Simulation summary

C2H5 adsorbed on Ru(0001) precovered with 5.9 CH3 per nm², 1.02 nm² cell by rev-vdW-DF2 => shortest bond from adsorbate C to surface Ru 2.16 Å, longest C-H bond length within the adsorbate 1.14 Å, C-C bond length within the adsorbate 1.52 Å